Within mBEEF, PdIrLa$_2$(010) surface [#38] (5.9 Å slab) is found to have a work function of 3.18 eV. InNi$_2$Zr$_2$(110) surface [#65] (11.3 Å slab) was studied in DFT (LDA), where its work function equals 3.91 eV. Within rMS-RPBEl, the Hf₂CoAu(0 1 0) surface [#11] (8.3 Å slab) is found to have a work function of 3.90 eV. In$_2$AuPd$_8$(001) surface [#71] (12.0 Å slab) was studied in HISS, where its work function equals 4.75 eV. GaFeMnV(110) surface [#216] (6.0 Å slab) was studied in DFT-PBEsol (remark: doubtful), where its work function equals 4.87 eV. The (110) surface of ScFeIrRh [F-43m] (4.4 Å film) was studied in BEEF-vdW, where its work function equals 4.05 eV. A (100) film of Co$_3$Si (thickness ~8 Å, Rh replacing the outermost Co atoms) was studied in DFT-r2SCAN (remark: doubtful), where its work function equals 4.76 eV. Within HSEsol, TiSc$_4$O$_4$Se$_4$(001) surface [#12] (16.2 Å slab) is found to have a work function of 5.23 eV.